Computed values

crystal  symmetry  case  method  remark  result
B5P3As2  R3m  +3% biaxial strain in the (0001) plane, other dimensions held  r²SCAN  -  hole conductivity effective mass (directional harmonic mean) 0.254 m0; elastic strain energy 27.24 meV/atom; mean in-plane stress σ_∥ (positive = tensile) 11.23 GPa
YGe2NbO8  I-4  -1% uniaxial strain along [100]  PBEsol  doubtful  hole conductivity effective mass (directional harmonic mean) 1.431 m0